Simulation summary

compound; space group; case; theory; remark; result
alpha-quartz silicon(IV) oxide; P3221; Li–Zr defect pair (Li_i–Zr_Si), charge 0, spin 1/2, about C2 symmetry, nucleus: O with 1 Si at 1.59 Å and 1 Zr at 1.95 Å, 1.95 Å from the atom with the most spin, mean of 2 alike; r2SCAN on HSE06 geometries; -; "oxygen-17 quadrupole coupling constant (QCC) -2.28 MHz; Voronoi spin population of the atom 0.032 electrons"
Zn cluster with 3 atoms on θ-TaN(0001), the next N sites being fully occupied by NH; -; most stable isomer not lying flat on the surface; PBEsol; an idealized termination; "closest Zn···Zn contact within the cluster 2.70 Å; shortest bond length to surface H 2.56 Å; Bader charge transfer from the cluster to the support (positive when the cluster loses electrons) 0.02 e; net Hirshfeld spin moment of the cluster 0.0 μ_B; E_adh (vs. isolated cluster at its as-adsorbed geometry, positive if bound) 0.26 eV"
cubic rhodium aluminide; Pm-3m; shear plane (110), shear direction [001], remaining stresses zero; r2SCAN; "not checked against measurements; in r2SCAN an instability sets in before the peak"; shear strain (engineering) at peak stress 28 %
I-terminated Ge(100)-(2×1) (one I per dimer atom); -; etch step (*Ge)2(*GeI)GeI + F2(g) → (*Ge)2GeIF + *GeIF (F2 breaking the Ge-Ge dimer bond), simulation box with 1.28 nm² in-plane area; HSE06-D3(BJ)//r2SCAN+rVV10; its k-points omit Γ, so the gap may be too wide; "theoretical Eg of the thin slab before reaction, surface states included 1.51 eV; highest occupied level of the slab relative to the vacuum level before reaction -5.80 eV; E_LUMO − E_vac of the slab before reaction -4.29 eV; theoretical post-step slab gap (thin slab, incl. surface states, free of gaseous products) 1.41 eV; highest occupied energy level of the slab relative to vacuum after the reaction step and removal of any gaseous product -5.76 eV; position of the slab's lowest empty electronic level after the step and loss of any gaseous product (vacuum level set to zero) -4.35 eV"
freestanding (010)-oriented Hf0.5Zr0.5O2 thin film 6 cation layers thick, cut from the ferroelectric orthorhombic Pca2_1 phase; -; polar axis c, Hf and Zr in alternate planes, 2×1 cell, bare, doped with 1 Si for Hf per 53 Å² cell, dopants in the second cation layer; PBEsol on r2SCAN+rVV10 geometries; not checked against measurements; "Si incorporation energy with uptake of α-cristobalite SiO2 and release of monoclinic HfO2 -0.155 eV per Si; change in vacuum-level discontinuity on dopant incorporation (surface near the dopants minus remote surface) 0.12 eV"
O + RhH(CO)4 → OH + Rh(CO)4 (abstraction, gas phase); -; -; ωB97M-V//ωB97X-D3(BJ); this method missed its lab check on transition metals' reaction enthalpies; "enthalpy of reaction at 298 K -141.7 kJ mol⁻¹; ΔrG(100 °C, 1 bar) -152.2 kJ mol⁻¹; ΔrG(200 °C, 1 bar) -154.9 kJ mol⁻¹; ΔrG(300 °C, 1 bar) -157.5 kJ mol⁻¹; ΔrG(400 °C, 1 bar) -160.1 kJ mol⁻¹"
Ni interstitial in a-Nb2O5; -; total cell charge +3, mean over cells of the lowest-energy site; r2SCAN; "this method missed its lab check; a learned potential made the glass"; distance from Ni to its nearest neighbor 1.81 Å
α-Al2O3(0001) (hydroxylated, bridging OH: 15.3 nm⁻²); -; band of the antisymmetric C-H stretch of CH3 bonded to Si (6 modes per cell) at the reacting site before the step O-SiMe3* + Al2Me6 → O-Al2Me5* + SiMe4 (earlier: SiMe3(NMe2) binds at O-H and loses NMe2 as HNMe2), computational cell 1.4 nm² in area; r2SCAN+rVV10; -; "average bond length for the stretching mode 1.095 Å; Cartesian interatomic force constant along the bond 29.8 eV/Å²"
CH3CH2OH(ads) → CH2CH2OH(ads) + H(ads) on MeCp-covered Rh(111) (1.9 MeCp/nm²); -; slab area 1.57 × 10⁻¹⁴ cm² per cell; rev-vdW-DF2; -; "dTS(C-H), breaking bond 1.49 Å; modulus of the imaginary harmonic frequency of the transition structure on a rigid slab 912 cm^-1; net QTAIM charge on the adsorbate in the transition state -0.06 e; E_ZPE(TS) − E_ZPE(IS) -0.15 eV"
reaction Sc(acac)3* → Sc(acac)2* + acac* on Al/Sc-terminated Al3Sc(111) precovered with 6.9 H per nm²; -; 2.03 nm² cell, acac: acetylacetonate; RPBE//rev-vdW-DF2; "the search may have missed a lower arrangement of the layer; DFT didn't follow the whole path; the reactant is unbound in this method, so this means little"; activation barrier relative to the adsorbed reactant 0.74 eV
tetragonal Hf0.5Zr0.5O2 (P42/nmc) whose O sites are 3.12% vacant, uncompensated; -; lattice-matched to the polar phase's (001) plane under -2% biaxial strain, own minimum-energy orientation, cation disorder from a single Hf16Zr16O62 SQS; PBEsol; the same calculation in r2SCAN+rVV10 missed its lab check; ΔE vs. polar Pca21 film 32.1 meV per formula unit
O2 adsorbed on the Al-terminated NiAl(100) surface; -; -; rev-vdW-DF2; "this method missed its lab check; some starts fell apart, so it may be short-lived"; "adsorbate binding energy (negative = attractive) -3.91 eV; energy of formation from H2O(g) and H2(g) 0.94 eV"
•As≡Ga3 dangling bond with an added H, near the interface of HfO2 on GaAs(110); -; depth 1.1 Å in GaAs, interface 2 = lower (110) GaAs face meeting HfO2; HISS; "one site in one model; one charge is only metastable; a lower structure may be missing; the passivant doesn't stay bonded at the defect; the defect moves or rebonds away from this site; a nearby site is lower; a lower state of another sort isn't counted; includes a wider rearrangement of the stack; its depth differs with its charge; the same calculation in HSE06 missed its lab check"; -1/-2 CTL relative to the GaAs VBM 1.71 eV
HI adsorbed on Ru(0001) already carrying 5.9 Cl adatoms per square nanometre; -; slab area 1.02 × 10⁻¹⁴ cm² per cell; r2SCAN+rVV10//rev-vdW-DF2; the same calculation in rev-vdW-DF2 missed its lab check on clean surfaces; adsorbate binding energy (negative = attractive) -0.98 eV
wurtzite aluminium nitride; -; Fe dopant on an Al site, spin-polarized, total moment 4 μB at charge state +1 and 5 μB at charge state 0; HSE06 + one-dimensional multiphonon theory; "near or past the s-wave limit, so it only shows fast capture; such values missed their lab check badly, and real capture can be far faster"; "hole capture cross section by direct multiphonon emission at 300 K for the defect in charge state 0 3.2e-14 cm²; hole capture cross section by direct multiphonon emission at 150 K for the defect in charge state 0 4.8e-14 cm²; hole capture cross section by direct multiphonon emission at 450 K for the defect in charge state 0 2.5e-14 cm²; Cp (300 K, direct multiphonon capture, defect charge q = 0 before capture) 3e-07 cm³/s; activation energy of the hole capture cross section near 300 K for charge state 0 -0.02 eV"
aqueous [TeO2F3(OH)]²⁻ + 2 H⁺ + 2 e⁻ → [TeOF3(OH)]²⁻ + H2O; -; -; ωB97M-V/SMD//B3LYP-D4 with 12 explicit outer waters; the method's mean absolute error on like measurements is 0.19 V; E⁰ vs. standard hydrogen electrode 1.11 V
3C-carborundum; -; H–C defect pair (H_i–C_Si), 3C polytype, charge 0, spin 1/2, about C3v symmetry, nucleus: C with 3 C at 1.57 Å and 1 H at 1.65 Å, part of the defect and with the most spin; r2SCAN on HSE06 geometries; in a test radical the isotropic part was over 25% off the all-electron value; "¹³C isotropic hyperfine parameter a_iso 128 MHz; dipolar ¹³C hyperfine coupling constant T (A∥ = a_iso + 2T) 52.9 MHz"
metal–ferroelectric–metal stack (P4mm PbZr0.5Ti0.5O3 (001) film, RhAl (001) electrodes with Rh termination, short-circuited); -; 17 cation planes thick, ending in (Zr,Ti)O2, ordered alloy, CsCl-type RhAl strained to fit the film, abrupt single-domain model; LDA on r2SCAN+rVV10 geometries; "not checked against measurements; the electrode is strained by up to 5.2%; carriers spilled into the film in r2SCAN+rVV10, so barriers and fields reflect a pinned band edge, not the interface"; internal electric field along the film normal (positive along the polarization) -3.8 MV/cm
the reactant complex of the gas-phase oxidative addition Co(CO)3 + HBr → CoHBr(CO)3; -; doublet; PW6B95-D3(BJ)//ωB97X-D3(BJ); not checked against measurements; relative enthalpy at 298 K (vs. separated reactants) -16.4 kJ mol⁻¹
hexacoordinate site on the (01-12) face of GaF3; -; reaction Ga(acac)2* + F* + Hacac(g) → Ga(acac)3* + HF(g) at a top Ga atom (originally bonded to 6 F), periodic surface cell, 2.01 nm² in area; HSE06-D3(BJ)//r2SCAN+rVV10; "not checked against measurements; a state may be metastable"; ligand uptake energy (negative = exothermic) 1.10 eV
amorphous phase of In-Ga-Zn-O with 2:1:3 cation stoichiometry; -; "O atom (bonded to 4 Zn; 3.35 Å from the defect) at an O vacancy holding two H (charge +2; as one H on metal and a hydroxyl; the missing O was bonded to 2 In and 2 Zn; nearest metals In at 2.1 Å, In at 2.2 Å, Zn at 2.6 Å, Zn at 3.1 Å and Zn at 3.2 Å)"; r2SCAN; "not checked against measurements; a learned potential made the glass; without the cell's charged background, about 0.2 eV higher per unit of positive charge; with the core hole its sign may differ"; "O 1s XPS binding energy shift (initial-state approximation) referenced to the mean of all O sites in the defect-free film 0.81 eV; initial-state ΔBE(O 1s) vs. the same atom without the defect 0.47 eV"
the reaction CH3N* → CH2N* + H* on Al-terminated Ni2Al3(10-11); -; -; r2SCAN+rVV10//rev-vdW-DF2; the same calculation in rev-vdW-DF2 missed its lab check; activation barrier relative to the adsorbed reactant 0.90 eV
diffusion of Th along the Σ11 (113)[1-10] symmetric tilt GB in fcc Ir; -; -; r2SCAN; this method missed its lab check; "Arrhenius activation energy for diffusion along [1-10], including any point-defect formation term 4.42 eV; Arrhenius activation energy for diffusion along [33-2], including any point-defect formation term 4.87 eV; change in diffusion activation energy from bulk to boundary (direction of lowest activation energy) 1.42 eV; effective boundary activation energy with segregation, Qgb + E_seg, minus the bulk activation energy (lowest-Q direction) -1.51 eV"
Si52N56H16 model of Si-rich a-SiN:H with 13% hydrogen content; -; one NH3 molecule, lowest-energy site in one cell, centered 1.14 Å from the nearest atom of the pristine glass, shortest contact H–N 1.72 Å; r2SCAN on r2SCAN+rVV10 geometries; "not checked against measurements; the glass is a bond-switching model; bonds of the glass change; for the intact gas, which may also react with the glass"; E_sol (vs. free gas, < 0 if bound) 2.12 eV
Co interstitial in a-Zn2SiO4; -; averaged over the lowest-energy site in each cell; PBEsol on r2SCAN geometries; "not checked against measurements; a learned potential made the glass"; (2+/3+) triple donor level above the valence band 0.19 eV
amorphous phase of In-Ga-Zn-O with 1:3:6 cation stoichiometry; -; Zn atom (bonded to 4 O at 1.93 to 2.00 Å), quenched, defect-free, sample ID 8; LAK on r2SCAN geometries; "such values missed their lab check; a learned potential made the glass"; zinc-67 quadrupolar coupling C_Q 12.8 MHz
gas-phase reaction of Sb(N(CH3)2)3 with CH3OH to form Sb(N(CH3)2)2(CH3O) and HN(CH3)2; -; -; ωB97X-D3(BJ); -; "298 K reaction entropy at 1 bar 11.6 J/(mol K); reaction zero-point energy change ΔE_ZPE 3.3 kJ mol⁻¹"
SiH2I2* → SiH2I* + I* elementary reaction on Si-terminated IrSi ((011) facet, axes b < a < c) with an Cl precoverage of 8.9 per nm²; -; slab area 1.57 × 10⁻¹⁴ cm² per cell; r2SCAN+rVV10//rev-vdW-DF2; "not checked against measurements; it may split as it lands"; energy of reaction with all species adsorbed separately -1.59 eV
HfSiO4; I41/amd; B on Si's site next to Ti on Hf's site, charge 0, spin 1/2, about Cs symmetry, nucleus: O with 1 Si at 1.64 Å, 1 Ti at 2.02 Å and 1 Hf at 2.31 Å, 2.84 Å from the atom with the most spin, mean of 2 alike; r2SCAN on HSE06 geometries; "a lower, rearranged state exists; in a test radical the isotropic part was over 25% off the all-electron value"; "Fermi contact hyperfine coupling a_iso of ¹⁷O -4.69 MHz; ¹⁷O anisotropic hfi parameter (A∥ − a)/2 -3.70 MHz"
the reaction Ti(N(CH3)2)2Cl2* → Ti(CH3NCH2)(N(CH3)2)Cl2* + H* on Si-terminated C49-TiSi2(021) (axes a < c < b); -; -; harmonic transition-state theory on RPBE//rev-vdW-DF2; the barrier may be too low, as DFT didn't follow the whole path; "300 °C reverse rate constant per site at unit coverages, log10(k/s⁻¹) 4.9; log10 γ at 300 °C, γ = reaction probability per gas-surface collision -20.0"
NbC; Fm-3m; Mn on Nb's site; optB86b-vdW on r2SCAN geometries; -; local magnetic moment on Mn 2.55 μ_B
HfZrO4; P-1; Rh on Hf's site, an ordered alloy, in the growth that favours it most, with chemical potentials relative to the elements of -0.32 eV for Rh and -8.85 eV for Hf; r2SCAN with HSE06 band edges; not checked against measurements; "E_form at the VBM (q = -4) 17.14 eV; formation energy ΔEf with the Fermi level at the center of the bandgap 1.00 eV"